Simulation summary

Task: estimate the HSE06-D3(BJ)//r2SCAN+rVV10 result for the reaction [C5H7O2]* + Ru(tmm)(CO)3 → [C5H7O2]Ru(tmm)(CO)2* + CO (Ru(tmm)(CO)3 = tricarbonyl(trimethylenemethane)ruthenium) at a full inhibitor layer of acetylacetone (enol) (bound by Hacac + OH* → C5H7O2* + H2O; 3.3 per nm²), less one molecule per cell, on amorphous HfO2 with 6.7 OH per nm² (1.19 nm² cell) (remark: not checked against measurements; one patch of a glass that a learned potential made).
Answer: adsorbed-product state energy with respect to the isolated reactants 0.80 eV and reaction energy from the separated reactants to the separated products 0.96 eV

Q: What does HSE06-D3(BJ)//r2SCAN+rVV10 give for the reaction Ge-H* + SiH2Cl2 → Ge-Cl* + SiH3Cl on H/Ge(100)-(2×1) at one H per dimer atom (supercell area of 1.28 nm²) (remark: not checked against measurements)?
A: The adsorbed-product state energy with respect to the isolated reactants is -0.28 eV, the reaction energy from the separated reactants to the separated products is 0.11 eV and the by-product desorption energy is 0.38 eV.

Q: What does rev-vdW-DF2 on r2SCAN+rVV10 geometries give for the reaction Si-N + H2 → Si-H + H-N of one molecule with one Si-N bond in SiN:H (Si-rich, amorphous, H content 13 at.%, model Si<sub>52</sub>N<sub>56</sub>H<sub>16</sub>) (attack at the Si of one SiN4 unit, 1.71 Å bond taken as typical, leaving N shared by 3 Si at 105° and 117° to this bond) (remark: the same calculation in r2SCAN+rVV10 missed its lab check on reaction energies; the glass is a bond-switching model; the attacked bond doesn't fully break)?
A: The reaction energy ΔE referenced to the isolated molecule and the bare glass, negative if favorable is 1.09 eV.

Q: What does r2SCAN+rVV10//rev-vdW-DF2 give for the CNC(CH2)NC* fragmentation step giving CNCNC* + CH2* on an Ni(111) slab (remark: not checked against measurements)?
A: The Δ<sub>r</sub>E for separately adsorbed species is 1.40 eV.

Task: estimate the RPBE//r2SCAN+rVV10 result for the reaction Al (adatom) + Ga (top layer) → Al (top layer) + Ga (adatom) (an adatom's exchange into the top layer) on clean GaP (110) (surface supercell of 1.25 nm²) (remark: not checked against measurements).
Answer: E<sub>rxn</sub> -0.76 eV

Q: What does optB88-vdW//rev-vdW-DF2 give for the decomposition of surface-bound Ta(CO)<sub>2</sub> to surface-bound Ta(CO) and CO on silicon-terminated TaSi<sub>2</sub>(10-12) (remark: this method puts whole depositions too far uphill; the surface itself rearranges)?
A: The Δ<sub>r</sub>E for separately adsorbed species is -0.18 eV.

Q: What does r2SCAN+rVV10//rev-vdW-DF2 give for the decomposition of surface-bound CH<sub>2</sub>NH<sub>2</sub> to surface-bound CH<sub>2</sub> and NH<sub>2</sub> on silicon-terminated Mo<sub>3</sub>Si(110) (remark: not checked against measurements)?
A: The Δ<sub>r</sub>E for separately adsorbed species is -0.24 eV.

Q: What does rev-vdW-DF2 give for the decomposition of surface-bound CH<sub>3</sub>CHOH to surface-bound CH<sub>3</sub>CHO and hydrogen adatom on Cu(111) (remark: not checked against measurements)?
A: The Δ<sub>r</sub>E for separately adsorbed species is -0.31 eV.

Q: What does RPBE//rev-vdW-DF2 give for H atom transfer from adsorbed TiHCl<sub>3</sub> to the Al-terminated Al<sub>3</sub>Ti(110) surface, leaving TiCl<sub>3</sub>* (remark: this method puts whole depositions too far uphill)?
A: The Δ<sub>r</sub>E for separately adsorbed species is 0.39 eV.

Task: estimate the r2SCAN+rVV10 result for the reaction Si2H6(g) → SiH3* + SiH3* (dissociative adsorption; SiH3 goes to the C atom and SiH3 to the Si atom) at an atom of a step's edge and a top atom bonded to it (bare Si and bare C) on 4H-polytype SiC, (000-1) surface with bilayer steps, remaining dangling bonds terminated by H (surface supercell of 2.62 nm²) (remark: not checked against measurements; other bonds change too; the product isn't quite the equation's).
Answer: E<sub>rxn</sub> (product vs. separated reactants) -1.49 eV

Q: What does r2SCAN+rVV10//rev-vdW-DF2 give for *SiBr<sub>4</sub> → *SiBr<sub>3</sub> + *Br on t-WSi<sub>2</sub>(112) (tetragonal phase, Si-terminated) (remark: not checked against measurements)?
A: The Δ<sub>r</sub>E for separately adsorbed species is -1.83 eV.

Task: estimate the rev-vdW-DF2//r2SCAN+rVV10 result for the etch step (*Ge)SiCl3 → *GeCl + SiCl2(g) (SiCl2 leaving; once the site has reacted with 2 Cl2) on Si<sub>0.5</sub>Ge<sub>0.5</sub>(100)-(2×1):Cl (one Cl per dimer atom) (at the Si that starts bonded to Cl at 2.07, Cl at 2.07, Cl at 2.08, Cl at 2.69 and Ge at 2.55 Å, whose 2.07 Å bond breaks, whose 2.55 Å bond breaks, 1.22 nm² cell) (remark: not checked against measurements; includes the strain of a crowded layer; may include the relief of strain in an etched pit; one random arrangement of the alloy; other bonds change too).
Answer: reaction energy (to the adsorbed products, before desorption) 0.65 eV

Q: What does rev-vdW-DF2//r2SCAN+rVV10 give for the reaction O-H* + MoOCl4 → O-MoCl4(OH)* on amorphous Ta2O5 with 4.7 OH per nm² (1.27 nm² cell) (remark: not checked against measurements; one patch of a glass that a learned potential made; the slab has a lower form)?
A: The adsorbed-product state energy with respect to the isolated reactants is -0.76 eV.

Q: What does r2SCAN+rVV10//rev-vdW-DF2 give for the abstraction of one CH3CH(CH2)CH3 ligand from Al(CH3CH(CH2)CH3)3Cl* by RhCl2* to yield Al(CH3CH(CH2)CH3)2Cl* and Rh(CH3CH(CH2)CH3)Cl2* on Al/Rh-terminated RhAl(110) (remark: this method puts whole depositions too far uphill; an adsorbate has partly split)?
A: The Δ<sub>r</sub>E for separately adsorbed species is -0.86 eV.

Task: estimate the r2SCAN+rVV10//rev-vdW-DF2 result for the reaction AlClI3* → AlClI2* + I* on Al/Sc-terminated Al3Sc(111) (remark: this method puts whole depositions too far uphill).
Answer: Δ<sub>r</sub>E for separately adsorbed species -0.85 eV

Q: What does r2SCAN+rVV10 give for the reaction GeCl4 → GeCl3* + Cl* on Si(100)-p(2×2) (bare surface, buckled dimers) (supercell area of 1.18 nm²) (remark: not checked against measurements)?
A: The adsorbed-product state energy with respect to the isolated reactants is -3.24 eV.

Task: estimate the r2SCAN+rVV10//rev-vdW-DF2 result for CHCHCCHCHC* → CCHCHCCHC* + H* on C49 TiSi<sub>2</sub>(021) (Si-terminated, a < c < b setting) (remark: not checked against measurements; the surface itself rearranges).
Answer: Δ<sub>r</sub>E for separately adsorbed species 0.45 eV

Task: estimate the rev-vdW-DF2 result for the reaction BHF* → BF* + H* on Pt(111) (remark: not checked against measurements).
Answer: Δ<sub>r</sub>E for separately adsorbed species -1.42 eV

Q: What does r2SCAN+rVV10//rev-vdW-DF2 give for Ru(CH<sub>3</sub>)(CO)* dissociation into Ru(CH<sub>3</sub>)* and CO* on Ru(0001) (remark: this method puts whole depositions too far uphill)?
A: The Δ<sub>r</sub>E for separately adsorbed species is -0.13 eV.

Task: estimate the RPBE//rev-vdW-DF2 result for the elementary step MoO(NH)(OH)Cl* → MoO(NH)Cl* + OH* on the Mo/N termination of β-Mo<sub>2</sub>N(001) (remark: this method puts whole depositions too far uphill).
Answer: Δ<sub>r</sub>E for separately adsorbed species 0.84 eV

Task: estimate the optB88-vdW//rev-vdW-DF2 result for the reaction MoHCp(CO)* → MoH(Cp)* + CO* on Mo(110) (remark: this method puts whole depositions too far uphill).
Answer: Δ<sub>r</sub>E for separately adsorbed species 0.70 eV

Q: What does r2SCAN+rVV10//rev-vdW-DF2 give for the reaction Al(CH3CH(CH2)CH3)2(Cp)* → Al(CH3CH(CH2)CH3)2* + (Cp)* on Al-terminated θ-CuAl2(001) (remark: this method puts whole depositions too far uphill)?
A: The Δ<sub>r</sub>E for separately adsorbed species is -0.22 eV.

Task: estimate the optB88-vdW//rev-vdW-DF2 result for the elementary step CCCC* → CCC* + C* on Al<sub>3</sub>Ta(110) with Al termination (remark: not checked against measurements).
Answer: Δ<sub>r</sub>E for separately adsorbed species -0.59 eV

Task: estimate the r2SCAN+rVV10 result for the reaction O-[C3H9Si]* + MoCl5 → O-MoCl4* + [C3H9Si]Cl at a full inhibitor layer of (dimethylamino)trimethylsilane (bound by SiMe3(NMe2) + H* → SiC3H9* + C2H7N; 2.7 per nm²), less one molecule per cell, on W native oxide, modeled as a-WO<sub>3</sub> with 4.1 OH/nm² (supercell area of 1.46 nm²) (remark: not checked against measurements; one patch of a glass that a learned potential made).
Answer: adsorbed-product state energy with respect to the isolated reactants 0.08 eV

Task: estimate the rev-vdW-DF2 result for the reaction Hf(N(CH3)2)2(NH)* → Hf(HN(CH3)2)(N(CH3)2)N* on Hf/N-terminated HfN(100) (remark: this method puts whole depositions too far uphill; the program warned about an electronic state).
Answer: Δ<sub>r</sub>E for separately adsorbed species 1.19 eV

Task: estimate the r2SCAN+rVV10 result for the reaction PhSH → SPh* + H* (by S-H scission, opening one of the surface's Si-N bonds; PhSH = benzenethiol) on NH<sub>2</sub>/NH-terminated amorphous Si<sub>3</sub>N<sub>4</sub> (4.3 NH<sub>2</sub>/nm², 4.3 NH/nm²) (supercell area of 1.16 nm²) (remark: not checked against measurements; its edge-sharing tetrahedra may be unusually reactive; one patch of a glass that a learned potential made; the slab has a lower form).
Answer: E(adsorbed products) − E(separated reactants), with the surface annealed -0.73 eV

Q: What does r2SCAN+rVV10//rev-vdW-DF2 give for SiClN(C(CH<sub>3</sub>)(NCH<sub>3</sub>))(CH<sub>3</sub>)* → Me-amd* + SiCl* on the Co/Si-terminated CoSi(100) surface (Me-amd: N,N'-dimethylacetamidinate) (remark: not checked against measurements; the slab's lower magnetic state isn't used)?
A: The Δ<sub>r</sub>E for separately adsorbed species is -0.26 eV.

Q: What does RPBE//rev-vdW-DF2 give for the reaction Ti(CH3)CpCl2* → TiCpCl2* + CH3* on Al-terminated γ-TiAl(110) (remark: this method puts whole depositions too far uphill; may include the slab's own magnetism)?
A: The Δ<sub>r</sub>E for separately adsorbed species is -0.92 eV.

Q: What does HSE06-D3(BJ)//r2SCAN+rVV10 give for the reaction Ru(EtCp)2 → Ru(EtCp)* + EtCp* (Ru(EtCp)2 = bis(ethylcyclopentadienyl)ruthenium) on hydroxylated ZrO<sub>2</sub>(-111) in the monoclinic phase, with 4.5 bridging OH/nm² (supercell area of 1.33 nm²) (remark: not checked against measurements)?
A: The adsorbed-product state energy with respect to the isolated reactants is 0.63 eV.

Q: What does rev-vdW-DF2//r2SCAN+rVV10 give for the reaction HfCp(NMe2)3 → C11H22HfN3* + H* (by C-H scission; HfCp(NMe2)3 = (cyclopentadienyl)tris(dimethylamido)hafnium) at a full inhibitor layer of methanethiol (bound by MeSH → CH3S* + ½ H2; 8.1 per nm²) on bare W(110) surface (supercell area of 1.48 nm²) (remark: not checked against measurements; a product has no bond to the surface, and might desorb)?
A: The adsorbed-product state energy with respect to the isolated reactants is 1.29 eV.

Task: estimate the rev-vdW-DF2 result for the elementary step SiH<sub>3</sub>Cl* → SiH<sub>2</sub>Cl* + H* on the Si termination of tetragonal MoSi<sub>2</sub>(112) at 12.1 nm⁻² O precoverage (A = 1.24 nm²) (remark: not checked against measurements; the surface itself rearranges; the layer has a lower arrangement that the search missed; may include a further rebuilding of the surface).
Answer: Δ<sub>r</sub>E for separately adsorbed species -0.16 eV

Task: estimate the HSE06-D3(BJ)//r2SCAN+rVV10 result for the reaction Mo(NMe2)3* + H2 → MoH(NMe2)2* + HNMe2 on amorphous Al<sub>2</sub>O<sub>3</sub> surface with 7.2 OH groups per nm² after tetrakis(dimethylamido)molybdenum reacts with O-H* to form O-Mo(NMe2)3* and release dimethylamine (supercell area of 1.11 nm²) (remark: not checked against measurements; a structure isn't fully relaxed; one patch of a glass that a learned potential made; the path was followed in a higher electronic state; the precursor's own reaction is doubtful; the slab has a lower form).
Answer: adsorbed-product state energy with respect to the isolated reactants -0.93 eV